Simulation summary

formula & space group & theory & result \\
\hline
hexagonal InTaS2 & P-6m2 & r2SCAN+rVV10 & volume 20.5 Å³ per atom \\
tetragonal Ca5Sn3O & I4/mcm & r2SCAN, with independent particles & film's extinction coefficient k at 248 nm 1.60; film's refractive index n at 248 nm 1.48 \\
monoclinic CdSb2F8 & C2/m & optB86b-vdW & magnetic moment 0.00 μB per atom \\
tetragonal LaCu2Ge2 & I4/mmm & DFT (r2SCAN) & magnetic moment 0.00 μB per atom \\